## Na8ZrO6 in R-3
r2SCAN results
density: 3.22 g/cm³
energy above competing phases: 51 meV/atom
cohesive energy: 3.98 eV/atom

## Ga8Ag3Ca3 in Immm, Vac_Ga^×
r2SCAN results
change of the net moment by a vacancy: 0.00 μB

## KSi3As3 in Pbam
derived from HSE06, and from the study of doping limits (r2SCAN, against HSE06's band edges) results
span between the two doping limits: 2.14 eV

## Th5C4F in C2/m
r2SCAN results
density: 10.65 g/cm³
energy above competing phases: 7 meV/atom
cohesive energy: 7.03 eV/atom
states at Fermi level: 0.33 per eV per atom

## Mn5Ni8Sn3 in R-3m
r2SCAN results
largest atomic moment: 3.82 μB
magnetisation: 1.25 T
size of the spin polarisation at Fermi level: 34 %
lead of parallel spins over the best other order: 10 meV per magnetic atom

## MgZnS2 in P-4m2, interstitial O
the study of a defect (r2SCAN, against HSE06's band edges) results
defect's formation energy in mid-gap, under the growth that favours it: 1.85 eV
interstitial's formation energy in mid-gap, from its element: -0.74 eV

## W10O29 in P2/m
r2SCAN results
density: 7.10 g/cm³
energy above competing phases: 4 meV/atom
cohesive energy: 6.46 eV/atom
states at Fermi level: 0.10 per eV per atom
expt.: density = 7.16 g/cm³ (β, theoretical (X-ray) density)

## CuZrGeAs in P4/nmm
r2SCAN results
bulk modulus: 126 GPa

## Rb6Si10O23 in Amm2
r2SCAN+rVV10 results
shear modulus: 32 GPa
Young's modulus: 77 GPa

## TiSr11Ba24O36 in P1
r2SCAN results
volume: 19.8 Å³ per atom

## AgCuHgSnTe4 in I-4, interstitial H
a hydrogen-like model (on r2SCAN's band mass) results
remark: a hydrogen-like estimate
defect's donor level by HSE06, below the conduction-band bottom: 0.01 eV
defect's deepest level by HSE06, from the nearer band edge: 0.01 eV

## CaCu9Si2 in I41/amd
r2SCAN results
energy of formation: -0.16 eV per atom

## PdNi in R-3m
r2SCAN results
shear modulus: 80 GPa
Young's modulus: 209 GPa

## Rb2CaP2O6 in R-3m
HSE06 results
volume: 15.7 Å³ per atom

## CoTeO3 in Pnma
r2SCAN results
largest atomic moment: 2.54 μB
magnetisation: 0.00 T
lead of parallel spins over the best other order: -17 meV per magnetic atom

## α-lithium iridate
r2SCAN results
energy of formation: -1.56 eV per atom

## Ti3Y2O9 in Pnma
HSEsol results
energy of formation: -3.50 eV per atom

## InGa3Se4 in P63mc
HSE06 results
calculated least direct gap: 1.55 eV

## V16Se15Br in Cm
HSE06 results
calculated band gap: 0.46 eV

## Ca5Au4 in P21/c
r2SCAN results
energy of formation: -0.80 eV per atom

## VCo4Be3 in Im-3m
r2SCAN results
net moment: 0.00 μB per atom

## ZnBaB2O5 in C2
r2SCAN results
energy of formation: -2.61 eV per atom

## Dy5SnSe4 in I4/m
r2SCAN+rVV10 results
density: 8.42 g/cm³
energy above competing phases: -1 meV/atom
states at Fermi level: 0.36 per eV per atom

## lutetium tritelluride (LuTe3) in Cmcm, (010)-oriented surface
r2SCAN+rVV10 results
work function: 4.91 eV